Computed values

[HSE06-D3(BJ)//r2SCAN+rVV10] fluorine-passivated α-Al2O3(0001) with 15.3 fluorine atoms per nm², ligand transfer F* + Ga(CH3)3 → CH3* + GaF(CH3)2, which hands CH3 to a top Al atom (originally bonded to 3 O and 3 F), 1.37 nm^2 surface supercell (remark: not checked against measurements; other bonds change too): net reaction energy including product desorption, relative to the separated reactants = 1.51 eV, reaction energy before product desorption, relative to the separated reactants = 0.90 eV, E_des of the gaseous product = 0.62 eV
[DFT (PBEsol)] LuNiGa (space group Pnma), DFT-r2SCAN optimised structure, b0 < a0 < c0: Sharvin conductance per unit area through the (111) plane = 0.568 ×10¹⁵ S/m²
[r2SCAN+rVV10 on rescaled r2SCAN geometries] Cu (space group Fm-3m), B–vacancy complex, equilibrium vacancies, 1 bar B2H6 + 1 bar H2, compound formation excluded (remark: not checked against measurements; beyond the dilute limit, so only a formal value): log₁₀ solubility of B (B/host atomic ratio) at 800 °C = 0.1
[ωB97M-V//ωB97X-D3(BJ)] dissociative (e,2e) reaction of gas-phase PS leading to S⁺ and atomic P (remark: not checked against measurements; unsure, as CCSD(T) disagrees): thermochemical onset at 0 K = 14.99 eV
[RPBE//r2SCAN+rVV10] OH-covered m-HfO2(-111) with 2.3 nm⁻² on-top and 2.3 nm⁻² bridge-bonded OH, after one-for-one Cl-for-OH exchange of 4.6 OH nm⁻², reaction OH(surface) + HCl(g) → Cl(surface) + H2O(g), 1.31 nm^2 surface supercell (remark: not checked against measurements): avg. reaction energy, zero to current coverage = -0.16 eV, interval-averaged reaction energy (coverage from 3.1/nm² to the current coverage) = 0.06 eV
[TASK on r2SCAN geometries] N-doped SiGe (F-43m, 8.7×10²⁰ cm⁻³, 3.7% of Si sites substituted), non-SOC calculation, ordered alloy host at its undoped r2SCAN lattice constants, periodic neutral impurity array (remark: not checked against measurements): height of the L valley above the bottom of the conduction band in the pure host = 0.541 eV, change with doping in the height of the L valley above the conduction band edge = 0.177 eV
[ωB97M-V//ωB97X-D3(BJ)] the gas-phase dissociative electron attachment e⁻ + La(OH) → La⁻ + OH (remark: not checked against measurements; an atom's spin-orbit lowering may be too small): thermochemical onset at 0 K = 5.18 eV
[r2SCAN+rVV10] S/Mo(110) with 14.3 S atoms nm⁻² adsorbed on the originally clean surface, removal of one surface atom as MoS(g), 0.84 nm^2 surface supercell (remark: not checked against measurements; a rebuilt layer, which a real surface needn't reach; an upper bound): E_rem, lowest value among the sites found, any ligands sourced from the surface = 6.01 eV
[optB88-vdW//rev-vdW-DF2] reaction Al(N(CH3)2)2(Me-amd)* → Al(N(CH3)2)2* + Me-amd* on Al-terminated θ-CuAl2(001), Me-amd: N,N'-dimethylacetamidinate (remark: the same calculation in rev-vdW-DF2 missed its lab check): transition-state energy relative to the adsorbed reactant = 0.69 eV, saddle-point energy with respect to the gaseous reactant = -1.99 eV
[DFT (PBEsol)] H migration in bulk Rh (remark: the same calculation in r2SCAN missed its lab check): migration barrier of the interstitial H = 0.49 eV
[LC-ωPBE-D3(BJ)/SMD//B3LYP-D4 with no outer waters] aqueous conversion of C10H16N2O8 (singlet, protonated at amine N ×2 and carboxyl O ×2) to C10H16N2O8 (singlet, closed by a hydrogen bond from an acidic OH to another of its oxygens, protonated at amine N ×2 and carboxyl O ×2), ligand, in any protonation state: ethylenediaminetetraacetate (remark: not checked against measurements): standard Gibbs free energy change at 25 °C = -1.3 kJ/mol
[PBE0-D3(BJ)//ωB97X-D3(BJ)] gaseous PhCHO, name: benzaldehyde (remark: not checked against measurements): EA_v = 0.24 eV, anion VDE = 0.70 eV